molybdenum manganese gallium carbide Mo3MnGa2C2 [P3m1] by PET-OMat-S (machine-learned potential) -> arithmetic mean of the Voigt and Reuss shear moduli 88.90 GPa, Young's modulus (Voigt–Reuss–Hill average) 225.6 GPa, elastic stiffness c11 262.2 GPa, elastic stiffness c12 93.17 GPa, elastic stiffness c13 125.8 GPa, elastic stiffness c33 251.8 GPa
Ti2NbAl9 [C2/m], +3% biaxial strain in the (001) plane, other dimensions held by PET-MAD-S 1.6 (machine-learned potential) -> ΔE vs. the undeformed cell 21.66 meV/atom, average of the two in-plane principal stresses (tension taken as positive) 7.007 GPa
YZnPTe [R-3m] by rev-vdW-DF2 -> cell volume per atom 25.0 Å3/atom
Nb2VSe4Te2 [P3m1] by r2SCAN+rVV10 -> ΔEf -0.78 eV per atom
lutetium vanadium nitride LuVN2 [P63/mmc], with the lattice vectors of LuNbN2 by PBEsol+DMFT -> long-time d-shell moment in the paramagnet (maximum over sites) 0.068 μB, maximum equal-time d-shell moment 1.749 μB
C5H6N2S5 [P-1] by HSE06+D3 (remark: doubtful) -> hole effective mass (harmonic mean over directions) 4.962 m_e
BaSr2CaTe4 [P2/m] by MS-PBEl (remark: doubtful) -> conduction-band effective mass 0.38 m_e
intermetallic YPdMn [Pmma] by r²SCAN (remark: not the ground state; doubtful; without LO-TO splitting) -> top zone-centre optical mode 405 cm⁻¹
rhombohedral KNbO3 [R3m], +1% biaxial strain in the (10-10) plane by GGA-PBEsol -> total (electronic + ionic) dielectric constant 84.2; vs experiment: unstrained KNbO3 (perovskite, Amm2): static permittivity = 700 (298 K)
zinc oxide ZnO2 [P42/mnm] by LDA -> cell volume per atom 10.1 Å3/atom
alpha-Mg, under biaxial strain of +3% in the (0001) plane by PET-OMat-S (machine-learned potential) -> ΔE vs. the undeformed cell 7.764 meV/atom, average of the two in-plane principal stresses (tension taken as positive) 1.724 GPa
Ta4HfSSe9 [R3m] by rVV10 -> theoretical VBM–CBM gap 0.00 eV
indium scandium zinc oxide InScZnO4 [R3m], under biaxial strain of +1% in the (0001) plane by optB86b-vdW -> conduction-band effective mass 0.26 m_e
ordered Cd0.5Hg0.5Se0.5Te0.5 [Pmm2] by GGA-PBEsol -> ΔEf -0.30 eV per atom
La3In2Ga [P-3m1], +1.6% biaxial strain in the (11-20) plane, other dimensions held by LDA -> DOS near EF (about ±0.2 eV) 0.598 states/eV per atom
InGa6As6Sb [R3m], pressurized to 6 GPa by r²SCAN -> theoretical VBM–CBM gap 0.37 eV